Simulation summary

cubic FeZrF6, neutral missing Fe atom, 32-atom supercell, referenced to the pure elements
functional: DFT (PBEsol)
energy of formation: 1.6 eV

Ca4Ag2AuBi (R-3m, #166)
functional: HISS
density of states N(E) averaged over approximately EF ± 0.4 eV: 0.394 states/eV per atom
arithmetic mean of the Voigt and Reuss shear moduli: 18.36 GPa
Young's modulus (Voigt–Reuss–Hill average): 47.23 GPa
elastic stiffness c11: 69.26 GPa
elastic stiffness c12: 28.84 GPa
elastic stiffness c13: 23.68 GPa

Zr3Ir2RhAl3 (P-62m, #189)
functional: r2SCAN meta-GGA
density of states N(E) averaged over approximately EF ± 0.2 eV: 0.534 states/eV per atom

Nb2In5, (100) slab, t ≈ 10 Å, outermost In atoms replaced with Zn
functional: DFT (PBEsol)
mean distance to the closest neighbouring atom: 2.827 Å
z_max − z_min of the atomic positions: 8.708 Å
separation between a replacement atom and the closest atom in the rest of the thin film: 2.675 Å

OsCd2C6N6 (P-31m, #162), neutral missing N atom, 30-atom supercell, referenced to the pure elements
functional: DFT (PBEsol)
energy of formation: 4.5 eV

Au8InSn2(001) surface (C2/m, #12), film thickness 12.9 Å
functional: DFT (PBEsol)
theoretical band-gap energy: 0.0 eV

Cd2ZnSSe2 (Pm, #6), neutral missing Cd atom (site 2 of 4), 48-atom host supercell
functional: r2SCAN+D3(BJ)-ATM
remark: doubtful: the moment doesn't fit the electron count, so bands are partly filled on this k-mesh
total spin moment ms of the cell: 1.226 Bohr magnetons
largest on-site spin moment: 0.205 Bohr magnetons

MnAu2Zn (Fm-3m)
functional: r2SCAN meta-GGA
mean atomic volume: 16 A^3/atom

BaMgAl3 (I-4m2, #119), Li on the Mg site, 1 out of 9
functional: HSE06 hybrid DFT
density of states N(E) averaged over approximately EF ± 0.4 eV: 0.314 states/eV per atom

FeCo5(10-10) surface (P-3m1, #164), film thickness 10.2 Å
functional: EAM (force field)
remark: doubtful: the cells may differ in a second way, such as a distortion that only some of them made, so their differences needn't come from the stated change
surface energy σ: 2.2 J/m2

Na2CrF4(010) surface (P21/c, #14), film thickness 14.0 Å
functional: vdW-DF-C09
remark: doubtful: it includes the strain energy of another functional's geometry
surface energy σ: 0.6 J/m2

Mg5IrPt4 (P4/mmm), neutral Ir vacancy, 40-atom cell, from the pure elements
functional: PET-MAD-S 1.6 (machine-learned potential)
energy of formation: 0.7 eV

Al2Si2O7, (010) slab, film thickness ~12 Å, plane indexed on the ordered lattice, In replacing the outermost Al atoms
functional: DFT (PBEsol)
ionisation energy: 6.2 eV

Mg2Au2Ag (P4/mbm, #127), neutral missing Au atom, 30-atom supercell, referenced to the pure elements
functional: r2SCAN meta-GGA
energy of formation: 1.0 eV

CaMg2Zn9 (C2/m, #12), neutral missing Mg atom, 36-atom host supercell
functional: HSE06 hybrid DFT
density of states N(E) averaged over approximately EF ± 0.4 eV: 0.239 states/eV per atom

CaZnAsH(11-20) surface (R-3m, #166), film thickness 8.2 Å
functional: HISS
conduction band minimum below the vacuum level: 2.4 eV